Calculated properties

According to HSE06 on r2SCAN geometries, a Zn atom (bonded to 5 O; to 4 O without the defect; 3.82 Å from the defect) at an O vacancy (charge +2; the missing O was bonded to 1 In and 2 Zn; nearest metals Zn at 2.0 Å, Zn at 2.4 Å, In at 2.7 Å, Ga at 3.1 Å and Ga at 3.5 Å) in a-InGaZnO (In:Ga:Zn = 1:1:2) (remark: such values missed their lab check; a learned potential made the glass) has a quadrupole coupling C_Q of ⁶⁷Zn of 24.4 MHz.

At the r2SCAN with semicore states level, a Zn atom (bonded to 4 O at 1.98 to 2.02 Å) in a-GaZnO (Ga:Zn = 5:1) (non-defective cell, melt-quench realization 8) (remark: such values missed their lab check; a learned potential made the glass) shows a quadrupole coupling C_Q of ⁶⁷Zn of 17.9 MHz.

At the LAK on r2SCAN geometries level, a Zn atom (bonded to 4 O at 1.86 to 2.12 Å) in a-InGaZnO (In:Ga:Zn = 1:1:4) (non-defective cell, melt-quench realization 6) (remark: such values missed their lab check; a learned potential made the glass) shows a quadrupole coupling C_Q of ⁶⁷Zn of -27.7 MHz.

According to DFT (r2SCAN), a Zn atom (bonded to 4 O; 3.26 Å from the defect) at an O vacancy (charge 0; the missing O was bonded to 4 Zn; nearest metals Zn at 1.5 Å, Zn at 1.8 Å, Zn at 1.9 Å, Zn at 2.5 Å and Zn at 3.3 Å) in a-GaZnO (Ga:Zn = 1:5) (remark: such values missed their lab check; a learned potential made the glass) has a quadrupole coupling C_Q of ⁶⁷Zn of -21.1 MHz and a field-gradient asymmetry η of 0.60.

According to LAK on r2SCAN geometries, a Zn atom (bonded to 4 O; to 5 O without the defect; 2.36 Å from the defect) at an O vacancy holding one H (charge +1; as H on metal; the missing O was bonded to 2 In and 2 Zn; nearest metals In at 1.9 Å, Zn at 2.0 Å, Zn at 2.4 Å, In at 2.6 Å and Ga at 3.5 Å) in a-InGaZnO (In:Ga:Zn = 5:1:3) (remark: such values missed their lab check; a learned potential made the glass) has a quadrupole coupling C_Q of ⁶⁷Zn of -19.1 MHz.

At the HSE06 on r2SCAN geometries level, a Zn atom (bonded to 4 O; 3.81 Å from the defect) at an O vacancy (charge +2; the missing O was bonded to 4 In; nearest metals In at 2.4 Å, In at 2.4 Å, In at 2.5 Å, In at 2.6 Å and Zn at 3.7 Å) in a-InZnO (In:Zn = 5:1) (remark: such values missed their lab check; a learned potential made the glass) shows a quadrupole coupling C_Q of ⁶⁷Zn of 20.5 MHz.

According to LAK on r2SCAN geometries, a Zn atom (bonded to 5 O; 3.80 Å from the defect) at an O vacancy (charge +2; the missing O was bonded to 2 In and 2 Zn; nearest metals In at 2.2 Å, Zn at 2.2 Å, In at 2.3 Å, Zn at 2.8 Å and Zn at 3.4 Å) in a-InZnO (In:Zn = 1:2) (remark: such values missed their lab check; a learned potential made the glass) has a quadrupole coupling C_Q of ⁶⁷Zn of 26.4 MHz.

According to DFT (r2SCAN), a Zn atom (bonded to 4 O; 3.74 Å from the defect) at an O vacancy holding one H (charge +1; as H on metal; the missing O was bonded to 1 In and 2 Zn; nearest metals Zn at 1.7 Å, Zn at 1.9 Å, In at 2.2 Å, Zn at 3.3 Å and Zn at 3.5 Å) in a-InZnO (In:Zn = 1:1) (remark: such values missed their lab check; a learned potential made the glass) has a quadrupole coupling C_Q of ⁶⁷Zn of 21.6 MHz and a field-gradient asymmetry η of 0.69.

At the HSE06 on r2SCAN geometries level, a Zn atom (bonded to 4 O; 3.43 Å from the defect) at interstitial H (charge -1; as H on metal; nearest metals Zn at 1.6 Å, Zn at 1.7 Å, Zn at 2.0 Å, Zn at 2.7 Å and Zn at 3.4 Å) in amorphous Ga-Zn oxide (Ga:Zn = 1:2) (remark: such values missed their lab check; a learned potential made the glass; usually not the lowest form at this charge) shows a quadrupole coupling C_Q of ⁶⁷Zn of 20.9 MHz.

At the DFT (r2SCAN) level, a Zn atom (with a share of the trapped electrons; neighbours O at 1.98 and 2.07 Å; nearest metal Ga at 2.47 Å; 1.25 Å from the defect) at an O vacancy (charge 0; the missing O was bonded to 2 Ga and 1 Zn; nearest metals Zn at 1.3 Å, Ga at 1.5 Å, Ga at 2.9 Å, Ga at 3.2 Å and Ga at 3.3 Å) in amorphous In-Ga-Zn oxide (In:Ga:Zn = 1:4:1) (remark: such values missed their lab check; a learned potential made the glass; the sign means little, as η is near 1) shows a quadrupole coupling C_Q of ⁶⁷Zn of -33.0 MHz and a field-gradient asymmetry η of 0.93.

According to DFT (r2SCAN), a Zn atom (bonded to 4 O; 2.77 Å from the defect) at interstitial H (charge -1; as a hydroxyl; nearest metals Zn at 2.4 Å, In at 2.6 Å, In at 2.7 Å, Zn at 2.8 Å and In at 2.9 Å) in amorphous In-Zn oxide (In:Zn = 2:1) (remark: such values missed their lab check; a learned potential made the glass; it may ionize in a larger cell; metals trap two of the electrons, and in HSE06 such forms are almost never as stable as charge +1; includes a lasting rearrangement of the glass) has a quadrupole coupling C_Q of ⁶⁷Zn of 22.7 MHz and a field-gradient asymmetry η of 0.83.

According to LAK on r2SCAN geometries, a Zn atom (bonded to 4 O; 3.73 Å from the defect) at an O vacancy holding one H (charge -1; as H on metal; the missing O was bonded to 2 Ga and 2 Zn; nearest metals Ga at 1.1 Å, Ga at 1.7 Å, Zn at 2.3 Å, Zn at 2.4 Å and Zn at 3.5 Å) in a-GaZnO (Ga:Zn = 1:1) (remark: such values missed their lab check; a learned potential made the glass; metals trap two of the electrons) has a quadrupole coupling C_Q of ⁶⁷Zn of -15.1 MHz.

According to r2SCAN with semicore states, a Zn atom (bonded to 4 O at 1.91 to 2.02 Å) in amorphous In-Zn oxide (In:Zn = 1:3) (defect-free, quenched sample 7) (remark: such values missed their lab check; a learned potential made the glass) has a quadrupole coupling C_Q of ⁶⁷Zn of -15.4 MHz.

At the DFT (r2SCAN) level, a Zn atom (bonded to 5 O; 3.60 Å from the defect) at an O vacancy with one H 3.4 Å away (charge -1; as H on metal; the missing O was bonded to 3 In and 1 Ga; the metals nearest to the vacant site are Ga at 1.5 Å, Zn at 1.9 Å, Ga at 2.2 Å, Zn at 3.2 Å and Ga at 3.3 Å) in InGaZnO4 (amorphous) (remark: such values missed their lab check; a learned potential made the glass; metals trap two of the electrons, and in HSE06 such forms are almost never as stable as charge +1) shows a quadrupole coupling C_Q of ⁶⁷Zn of 17.7 MHz and a field-gradient asymmetry η of 0.31.

At the DFT (r2SCAN) level, a Zn atom (bonded to 3 O and 1 H; to 4 O without the defect; 1.80 Å from the defect) at an O vacancy holding one H (charge -1; as H on metal; the missing O was bonded to 2 In and 2 Zn; nearest metals Zn at 1.8 Å, Zn at 1.9 Å, In at 2.4 Å, In at 3.1 Å and Zn at 3.5 Å) in amorphous In-Ga-Zn oxide (In:Ga:Zn = 2:1:3) (remark: such values missed their lab check; a learned potential made the glass; the structure isn't a minimum in HSE06; it may ionize in a larger cell; metals trap two of the electrons, and in HSE06 such forms are almost never as stable as charge +1) shows a quadrupole coupling C_Q of ⁶⁷Zn of 21.1 MHz and a field-gradient asymmetry η of 0.16.

According to DFT (r2SCAN), a Zn atom (bonded to 4 O; 3.41 Å from the defect) at interstitial H (charge +1; as a hydroxyl; nearest metals Ga at 2.5 Å, Ga at 2.5 Å, Ga at 3.3 Å, Zn at 3.4 Å and Ga at 3.5 Å) in a-InGaZnO (In:Ga:Zn = 1:3:2) (remark: such values missed their lab check; a learned potential made the glass) has a quadrupole coupling C_Q of ⁶⁷Zn of 25.3 MHz and a field-gradient asymmetry η of 0.36.

At the HSE06 on r2SCAN geometries level, a Zn atom (bonded to 4 O and 1 H; to 4 O without the defect; 1.84 Å from the defect) at an O vacancy holding one H (charge -1; as H on metal; the missing O was bonded to 1 In and 2 Zn; nearest metals Zn at 1.8 Å, Zn at 2.0 Å, In at 2.1 Å, In at 3.3 Å and Ga at 3.4 Å) in a-InGaZnO (In:Ga:Zn = 3:1:2) (remark: such values missed their lab check; a learned potential made the glass; it may ionize in a larger cell; metals trap two of the electrons, and in HSE06 such forms are almost never as stable as charge +1) shows a quadrupole coupling C_Q of ⁶⁷Zn of -17.9 MHz.

According to r2SCAN with semicore states, a Zn atom (bonded to 4 O at 1.91 to 2.04 Å) (the lower in coupling of 2 such) in a-InZnO (In:Zn = 1:5) (non-defective cell, melt-quench realization 3) (remark: such values missed their lab check; a learned potential made the glass) has a quadrupole coupling C_Q of ⁶⁷Zn of 22.2 MHz.

At the LAK on r2SCAN geometries level, a Zn atom (bonded to 4 O at 1.89 to 1.99 Å) in a-GaZnO (Ga:Zn = 2:1) (non-defective cell, melt-quench realization 4) (remark: such values missed their lab check; a learned potential made the glass) shows a quadrupole coupling C_Q of ⁶⁷Zn of 19.2 MHz.

According to LAK on r2SCAN geometries, a Zn atom (bonded to 4 O; 3.80 Å from the defect) at an O vacancy (charge 0; the missing O was bonded to 1 In, 1 Ga and 1 Zn; nearest metals Zn at 1.5 Å, Ga at 1.7 Å, In at 2.5 Å, In at 3.1 Å and Ga at 3.4 Å) in amorphous In-Ga-Zn oxide (In:Ga:Zn = 3:2:1) (remark: such values missed their lab check; a learned potential made the glass) has a quadrupole coupling C_Q of ⁶⁷Zn of 19.3 MHz.

According to r2SCAN with semicore states, a Zn atom (bonded to 4 O at 1.89 to 2.24 Å) in amorphous In-Ga-Zn oxide (In:Ga:Zn = 1:2:1) (defect-free, quenched sample 8) (remark: such values missed their lab check; a learned potential made the glass) has a quadrupole coupling C_Q of ⁶⁷Zn of 31.6 MHz.

According to DFT (r2SCAN), a Zn atom (bonded to 4 O; 3.10 Å from the defect) at an O vacancy holding one H (charge -1; as H on metal; the missing O was bonded to 2 In and 2 Zn; nearest metals Zn at 2.0 Å, In at 2.0 Å, Zn at 2.2 Å, In at 2.4 Å and Zn at 3.1 Å) in a-InGaZnO (In:Ga:Zn = 5:1:6) (remark: such values missed their lab check; a learned potential made the glass; it may ionize in a larger cell; metals trap two of the electrons, and in HSE06 such forms are almost never as stable as charge +1) has a quadrupole coupling C_Q of ⁶⁷Zn of 11.1 MHz and a field-gradient asymmetry η of 0.27.

At the LAK on r2SCAN geometries level, a Zn atom (bonded to 6 O; to 5 O without the defect; 3.15 Å from the defect) at an O vacancy with one H 3.6 Å away (charge -1; as H on metal; the missing O was bonded to 2 In and 1 Zn; the metals nearest to the vacant site are In at 1.6 Å, In at 2.1 Å, In at 2.2 Å, Zn at 2.6 Å and Zn at 3.1 Å) in a-InGaZnO (In:Ga:Zn = 3:1:1) (remark: such values missed their lab check; a learned potential made the glass; it may ionize in a larger cell; metals trap two of the electrons, and in HSE06 such forms are almost never as stable as charge +1) shows a quadrupole coupling C_Q of ⁶⁷Zn of -12.2 MHz.

According to DFT (r2SCAN), a Zn atom (bonded to 4 O; 3.33 Å from the defect) at an O vacancy with one H 3.6 Å away (charge -1; as H on metal; the missing O was bonded to 4 Zn; the metals nearest to the vacant site are Zn at 1.6 Å, In at 1.6 Å, Zn at 1.9 Å, Zn at 3.3 Å and Zn at 3.5 Å) in a-InGaZnO (In:Ga:Zn = 1:3:6) (remark: such values missed their lab check; a learned potential made the glass; metals trap two of the electrons, and in HSE06 such forms are almost never as stable as charge +1; the sign means little, as η is near 1) has a quadrupole coupling C_Q of ⁶⁷Zn of 27.9 MHz and a field-gradient asymmetry η of 0.98.